{"formula": "a-InGaZnO4 at a low density of 5.53 g/cm³", "case": "O atom (bonded to 1 In, 1 Ga and 2 Zn at 1.86 to 2.34 Å), defect-free, melt-quenched sample 7", "xc": "LAK on r2SCAN geometries", "remark": "such values missed their lab check; a learned potential made the glass", "nuclear quadrupole coupling constant C_Q of ¹⁷O [MHz]": 1.00}